Simulation summary

formula & symmetry & method & remark & formation energy [eV per atom] \\
\hline
Ba2Ca4P2SbAs & #107 & LAK & doubtful: it includes the strain energy of another functional's geometry & -1.16 \\
NaAgBr2 & R-3m & LDA & - & -1.29 \\
InHgBi2Sb2 & #6 & PET-OMat-S (machine-learned potential) & - & 0.06 \\
WAg2Ni & #123 & r²SCAN+rVV10 & - & 0.84 \\
Cd3Be3S2Se4 & #156 & GGA-PBEsol & - & -0.61 \\
Si2GeSn & #156 & r²SCAN & - & 0.12 \\
Cu2ZnICl3 & #8 & GGA-PBEsol & - & -0.68 \\
RbCs2K2F5 & #12 & PET-MAD-S 1.6 (machine-learned potential) & - & -2.90 \\
Sc4SbGaN2 & #187 & HSE06 & - & -1.34 \\
Cs2CdTe2 & #72 & PET-MAD-S 1.6 (machine-learned potential) & - & -1.13 \\
In4AlAs3Sb2 & #160 & r²SCAN+rVV10+SOC & doubtful: it includes the strain energy of another functional's geometry & -0.27 \\
Fr2CuAgTiS4 & #21 & HSE06 & - & -1.15 \\
ZnCdAl2I8 & #1 & r²SCAN+D3(BJ)-ATM & - & -0.89 \\
Al5P3As2 & #160 & r²SCAN-L & - & -0.68 \\
Mg2NbPd2Au & #139 & GGA-PBEsol & - & -0.51 \\
NTe2O & P-1 & rVV10 & - & 0.11 \\
RbAu2PSe4 & #23 & WC & - & -0.32 \\
SrCuIn & #12 & PET-OMat-S (machine-learned potential) & - & -0.27 \\
YAu4In & #65 & SOGGA11 & - & -0.53 \\
Rb2ScInBr6 & #148 & optPBE-vdW & - & -1.85 \\
Hf3RhCu2 & #123 & r²SCAN+SOC & - & -0.36 \\
Pd2NiIn4 & R-3m & GGA-PBEsol & - & -0.25 \\
AlIn3GeO8 & #8 & MACE-MPA-0+D3(BJ) (machine-learned potential) & - & -1.97 \\
BaCdTe2 & #119 & HSE06 & doubtful: it includes the strain energy of another functional's geometry & -1.20 \\